DFT results

| Crystal | Symmetry | System | Theory | Remark | Result |
|---|---|---|---|---|---|
| alpha-quartz SiO2 | P3221 | pair made of substitutional S on the O site and substitutional Zr on the Si site, total magnetization (μB): 1 for q = -1, 0 for q = -2 | DFT-r2SCAN | it has rearranged away from the named sites | generalised configuration coordinate offset ΔQ between the -1 and -2 charge states 9.44 amu^½ Å; ΔR_max between charge states -1 and -2 0.84 Å |
| interstitial O near the interface of SiO2 on Si0.5Ge0.5(001) strained to Si | - | d = 3.7 Å into a-SiO2 (interface 2), coordination 1 O + 1 Si for charge 0 and 2 Si for charge -2 | DFT-HSE06 | one site in one model; one charge is only metastable; its depth differs with its charge; this method missed its lab check; includes rebonding | mass-weighted structural difference between the equilibrium geometries in charge states 0 and -1 15.3 amu^½ Å |
| zinc-blende AlAs | - | Al vacancy, total magnetization (μB): 3 for q = 0, 2 for q = -1 | DFT-HSE06 | the spin is unsure | generalised configuration coordinate offset ΔQ between the 0 and -1 charge states 3.73 amu^½ Å; ΔR_max between charge states 0 and -1 0.21 Å |
| monoclinic ZrO2 | P21/c | substitutional N on the O site, O site surrounded by 3 Zr atoms averaging 2.09 Å away, m_tot(q = +2) = 1 μB, m_tot(q = +1) = 0 μB, q = +1 not in its ground-state configuration | DD-r²SCAN | it has rearranged away from the named sites; one charge is never the lowest (negative U) | generalised configuration coordinate offset ΔQ between the +2 and +1 charge states 4.09 amu^½ Å; ΔR_max between charge states +2 and +1 0.49 Å |
| rutile TiO2 | P42/mnm | substitutional Au on the Ti site, total magnetization (μB): 0 for q = +1, 1 for q = 0 | DFT-HSE06 | one charge is never the lowest (negative U); depends on the cell's size; a lower state was found | generalised configuration coordinate offset ΔQ between the +1 and 0 charge states 1.95 amu^½ Å; ΔR_max between charge states +1 and 0 0.15 Å |
| O interstitial near the amorphous HfO2/amorphous Al2O3 interface | - | site 3.2 Å deep on the a-HfO2 side of interface 2, coordination 1 Al + 1 Hf + 1 O for q = +2, 1 Al + 2 Hf for q = -2 | DFT-HSE06 | one site in one model; its depth differs with its charge; this method missed its lab check; includes rebonding | mass-weighted structural difference between the equilibrium geometries in charge states 0 and -2 23.9 amu^½ Å |
| corundum (Al2O3) | - | pair made of substitutional La on the Al site and an O vacancy, total magnetization (μB): 1 for q = -1, 0 for q = -2 | DFT-r2SCAN | the spin is unsure; one charge would lose its carrier to a band | generalised configuration coordinate offset ΔQ between the -1 and -2 charge states 1.61 amu^½ Å; ΔR_max between charge states -1 and -2 0.13 Å |
| wurtzite AlN | P63mc | Sc on Al's site next to interstitial H, net spin 0 μB at charge +1 and 1 μB at charge 0, in a metastable form at charge +1 | DFT-HSE06 | one charge is never the lowest (negative U) | generalised configuration coordinate offset ΔQ between the +1 and 0 charge states 2.40 amu^½ Å; ΔR_max between charge states +1 and 0 0.98 Å |
| A-La2O3 | - | interstitial O, N↑ − N↓ equivalent to 0 μB at q = +2 and 1 μB at q = +1, higher-lying local minimum at q = +1 | DD-r²SCAN | one charge is never the lowest (negative U) | generalised configuration coordinate offset ΔQ between the +2 and +1 charge states 5.68 amu^½ Å; ΔR_max between charge states +2 and +1 0.63 Å |
| hafnon (HfSiO4) | - | substitutional Sn on the Hf site, total magnetization (μB): 0 for q = 0, 1 for q = -1 | DFT-r2SCAN | one charge is never the lowest (negative U) | generalised configuration coordinate offset ΔQ between the 0 and -1 charge states 1.97 amu^½ Å; ΔR_max between charge states 0 and -1 0.12 Å |
| cubic BAs | - | substitutional Ti on the B site, N↑ − N↓ equivalent to 0 μB at q = +1 and 1 μB at q = 0, higher-lying local minimum at q = +1 | DD-r²SCAN | - | generalised configuration coordinate offset ΔQ between the +1 and 0 charge states 0.58 amu^½ Å; ΔR_max between charge states +1 and 0 0.02 Å |
| 2H-WS2 | P63/mmc | S vacancy, total magnetization (μB): 0 for q = 0, 1 for q = -1 | DD-r²SCAN | - | generalised configuration coordinate offset ΔQ between the 0 and -1 charge states 1.73 amu^½ Å; ΔR_max between charge states 0 and -1 0.07 Å |